Calculations on Pt16BiSb (C2/m, No. 12) with GGA-PBEsol yield a longitudinal sound speed in the polycrystalline material of 3.932 km/s, a transverse sound velocity vt of the polycrystalline aggregate of 1.570 km/s and a θD^el of 211.2 K.

Calculations on ordered LiSrAs0.5P0.5 (Pmc21, No. 26) with r²SCAN yield a longitudinal sound speed in the polycrystalline material of 4.782 km/s, a transverse sound velocity vt of the polycrystalline aggregate of 2.855 km/s and a θD^el of 333.0 K.

Calculations on LaNiBi (F-43m, No. 216) with BLYP yield a longitudinal sound speed in the polycrystalline material of 3.453 km/s, a transverse sound velocity vt of the polycrystalline aggregate of 1.878 km/s and a θD^el of 207.4 K.

With GGA-PBEsol, we obtain for Au4Li2Pd (Immm, No. 71) a longitudinal sound speed in the polycrystalline material of 3.454 km/s, a transverse sound velocity vt of the polycrystalline aggregate of 1.604 km/s and a θD^el of 215.5 K.

With GGA-PBEsol, we obtain for V6Cr3MoAl2 (I4mm, No. 107) a longitudinal sound speed in the polycrystalline material of 6.715 km/s, a transverse sound velocity vt of the polycrystalline aggregate of 3.335 km/s and a θD^el of 473.7 K.

Calculations on CmCd3O4 (Pm-3m, No. 221) with GGA-PBEsol yield a longitudinal sound speed in the polycrystalline material of 4.541 km/s, a transverse sound velocity vt of the polycrystalline aggregate of 2.186 km/s and a θD^el of 303.4 K.

With HSE, we obtain for NbIrPb (F-43m, No. 216) a longitudinal sound speed in the polycrystalline material of 4.497 km/s, a transverse sound velocity vt of the polycrystalline aggregate of 2.229 km/s and a θD^el of 272.5 K.

With GGA-PBEsol, we obtain for ordered Hf0.5Ti0.5Ni4 (P4/m, No. 83) a longitudinal sound speed in the polycrystalline material of 5.466 km/s, a transverse sound velocity vt of the polycrystalline aggregate of 2.607 km/s and a θD^el of 384.9 K.